Task: estimate the DFT-PBEsol result for the neutral Y$_{i}$ defect in Mn$_{4}$Si$_{2}$Y (space group No. 65) (supercell of 28 atoms).
Answer: density of states within about 0.4 eV of the Fermi energy 0.684 states/eV per atom

Task: estimate the DFT (LDA) result for the neutral Kr$_{i}$ defect in La$_{3}$SSe$_{2}$ (space group No. 164) (supercell of 24 atoms).
Answer: density of states within about 0.4 eV of the Fermi energy 0.578 states/eV per atom

Task: estimate the DFT-PBEsol result for Al2B2PSb2As (space group Cm) (remark: doubtful: it relaxed to a cell whose proportions differ from the given one's by over 8%).
Answer: density of states within about 0.4 eV of the Fermi energy 0.180 states/eV per atom and energy of mixing ΔE$_{mix}$ (reference states: Al$_{2}$B$_{2}$PAs$_{3}$ and Al$_{2}$B$_{2}$PSb$_{3}$, both in space group Cm) 70.52 meV/atom

Q: What does DFT-HSE06 give for Cd substituting for Zn (14-fold site) in Cu4Zn8Sn (space group C2/m) (1 in 16)?
A: The density of states within about 0.4 eV of the Fermi energy is 0.250 states/eV per atom.

Q: What does SOGGA give for the neutral V$_{W}$ defect (site 2 of 3) in NbTa$_{2}$W$_{5}$ (space group No. 25) (supercell of 32 atoms)?
A: The density of states within about 0.4 eV of the Fermi energy is 0.853 states/eV per atom.

Task: estimate the DFT-r2SCAN result for the neutral Ar$_{i}$ defect in gillardite (Cl$_{2}$Cu$_{3}$H$_{6}$NiO$_{6}$) (supercell of 36 atoms).
Answer: density of states within about 0.4 eV of the Fermi energy 0.024 states/eV per atom, DOS spin polarization near E$_{F}$ -44.41 %, net spin magnetization integrated over the cell 10 Bohr magnetons and largest atomic spin magnetic moment 1.696 Bohr magnetons

Task: estimate the DFT-r2SCAN result for GaPd$_{2}$Sc$_{2}$ (space group No. 71).
Answer: density of states within about 0.4 eV of the Fermi energy 0.635 states/eV per atom

Q: What does DFT-HSE06 give for La4Pt3Au (space group Pmm2)?
A: The density of states within about 0.4 eV of the Fermi energy is 0.659 states/eV per atom.